Calculated properties

H/Si(110) (H-capped everywhere but the reacting site), band of the Si-H stretch of SiH bonded to three Si (4 modes per cell) at the reacting site after the step SiHCl3(g) → SiCl3* + H* (at two bonded surface atoms (bare Si and bare Si)), 1.3 nm² cell | PBEsol (remark: not checked against measurements; the product may have lower forms) | IIR per cell (E ⊥ surface): 13 km/mol
methylated amorphous SiO₂ as a model for SiOCH, with 2.8 Si–CH₃ nm⁻² and 1.4 OH nm⁻², reaction O-H* + SiH2I2 → O-SiH2I* + HI, 1.45 nm² cell | rev-vdW-DF2//r2SCAN+rVV10 (remark: r2SCAN+rVV10 missed its lab check on barriers; one patch of a glass that a learned potential made; the slab may have a lower form) | energy barrier with respect to the adsorbed state: 0.89 eV | ETS − E(separated reactants): 0.33 eV
the gas-phase dissociative ionization e⁻ + WO2Cl2 → WOCl2⁺ + O + 2 e⁻ | PBE0-D3(BJ)//ωB97X-D3(BJ) (remark: not checked against measurements) | reaction threshold energy from thermochemistry at 0 K: 15.61 eV
scission of CH₃C(O)CHCCH₂* into CH₃CCHCCH₂* and O* on the (011) face of PtSi terminated by Si (axes b < a < c) | harmonic transition-state theory on optB88-vdW//rev-vdW-DF2 (remark: the same calculation in rev-vdW-DF2 missed its lab check on barriers; the surface itself rearranges) | common logarithm of the rate constant of the back reaction in s⁻¹ per site, at 300 °C and unit coverages: -1.1
amorphous HfO2 with 6.7 OH per nm², reaction C3H7Cl2Si* + H* → C3H8 + Cl2Si* at a full inhibitor layer of trichloro(propyl)silane (bound by Si(nPr)Cl3 + H* → SiC3H7Cl2* + HCl; 2.5 per nm²), 1.19 nm² cell | r2SCAN+rVV10 (remark: one patch of a glass that a learned potential made) | dTS(H–C) of the bond formed in the reaction: 1.13 Å | Si–C separation at the saddle point for the bond that breaks: 2.46 Å | O–H separation at the saddle point for the bond that breaks: 1.97 Å | lower bound on the imaginary frequency of the transition state: 113 cm^-1
amorphous In-Ga-Zn-O (In:Ga:Zn = 5:1:3), O atom (neighbours Zn at 1.91 Å (which has 4 O), Zn at 2.00 Å (4 O), Zn at 2.03 Å (5 O), In at 2.12 Å (5 O)), defect-free, quenched sample 1, 1 eV broadening, energy scale calibrated to ZnO's measured peak | r2SCAN with half a core hole (remark: not checked against measurements; a learned potential made the glass) | σ_peak (O K-edge absorption, 1st of 3 peaks): 1.07 Mb | X-ray absorption cross-section σ at the 2nd of 3 O K-edge peaks: 0.95 Mb | O K-edge XAS peak height (absolute cross section, 3rd of 3 peaks): 0.60 Mb
amorphous indium gallium oxide with an atomic In:Ga ratio of 2:1, O atom (bonded to 3 In and 1 Ga; 3.33 Å from the defect) at an O vacancy (charge +2; the missing O was bonded to 1 In and 2 Ga; nearest metals Ga at 2.1 Å, In at 2.4 Å, Ga at 2.6 Å, In at 3.3 Å and In at 3.3 Å) | r2SCAN (remark: such values missed their lab check; a learned potential made the glass) | ¹⁷O quadrupolar coupling constant C_Q: 1.45 MHz | quadrupolar asymmetry: 0.29
intermediate of the gas-phase ligand exchange MoCp(CO)2(NO) + AlCl3 → MoCl(CO)2(NO) + AlCpCl2, singlet, with both the old and the new bonds | ωB97X-D3(BJ) | scissile Mo–C bond distance: 2.58 Å | Mayer bond order (MBO) of the Mo–C bond cleaved during the reaction: 0.63 | scissile Al–Cl bond distance: 2.20 Å | Mayer bond order (MBO) of the Al–Cl bond cleaved during the reaction: 0.80 | r_Mo–Cl (bond formed during the reaction): 2.56 Å | Mayer bond order of the Mo–Cl bond formed in the reaction: 0.47
gas-phase reaction CH2CHNH2 → CH2CNH + H2 | optB88-vdW//PBE0-D3(BJ) (remark: not checked against measurements) | ΔH_298K of reaction: 109.4 kJ mol⁻¹
cobalt disilicide (space group Fm3̄m, cubic) | r2SCAN (remark: not checked against measurements) | bulk ballistic conductance per unit area along [100] at 300 K: 0.793 ×10¹⁵ S/m²
zinc-blende aluminum phosphide (space group F4̄3m, cubic), zinc on the aluminum site, charge -1, no free-carrier scattering | r2SCAN + T-matrix and Boltzmann transport (remark: this method missed its lab check on dopants that give free carriers; the defect's scattering is probably a little low) | critical defect density nc for a 10% loss of lattice thermal conductivity (LTC) at 300 K: 7.6e+18 per cm³ | critical defect density nc for a 50% loss of lattice thermal conductivity (LTC) at 300 K: 1.2e+20 per cm³
wurtzite GaN co-doped with Mg (16.7% of cation sites) and Si (16.7% of cation sites), stress-free, one quasi-random Ga32Mg8Si8N48 cell | r2SCAN+rVV10 | mass per unit volume: 5.172 g/cc | effective polar phonon frequency perpendicular to c: 564 cm^-1 | effective frequency of polar phonons polarized along c: 540 cm^-1
amorphous InGaZnO₄ with a low mass density of 5.24 g cm⁻³, O atom (bonded to 1 In, 1 Ga and 1 Zn at 1.83 to 2.19 Å), defect-free, quenched sample 7 | LAK on r2SCAN geometries (remark: such values missed their lab check; a learned potential made the glass) | ¹⁷O quadrupolar coupling constant C_Q: 4.93 MHz
dissociative electron capture by gaseous CuCl(PF₃) to give Cu(PF₃)⁻ and atomic chlorine | ωB97M-V//ωB97X-D3(BJ) (remark: not checked against measurements) | reaction threshold energy from thermochemistry at 0 K: 3.70 eV
TiN(111), with a full layer of O in the places of the next N, and H on one O in three versus methylated amorphous SiO2 (a model of SiOCH), with 2.8 Si-CH3 and 1.4 OH per nm², initial uptake of bis(ethylcyclopentadienyl)ruthenium after the inhibitor (dimethylamino)trimethylsilane (100 Pa; a full layer wherever it stays), precursor at 10 Pa | transition-state theory on r2SCAN+rVV10 (no better than guessing on published processes) (remark: this method missed its lab check on sticking probabilities; first steps on ideal surfaces, not a film's selectivity; one patch of a glass that a learned potential made; the limits are for a further step that takes 1 s or no time; the slab may have a lower form; this approach missed its lab check on selectivity; uptake on oxidised TiN is rough) | lower end of the estimated range of log10 of the oxidised TiN versus SiOCH uptake-rate ratio at 150 °C: 12.3 | upper limit of the common logarithm of the ratio of the uptake rate on oxidized TiN to that on SiOCH at 150 °C: 28.9
monoclinic (P21/c) ZrO2 with Y on 12.5% of the cation sites and compensating vacancies on 3.12% of the O sites, with the dopants filling adjacent cation planes in turn, normal to the polar phase's a axis, stress-free, Zr28Y4O62 cell | r2SCAN+rVV10 | effective CN of Y: 6.3 | average bond distance of Y to its bonded neighbors: 2.255 Å | effective CN of Zr: 6.5 | average bond distance of Zr to its bonded neighbors: 2.137 Å | effective CN of O: 3.4 | average bond distance of O to its bonded neighbors: 2.148 Å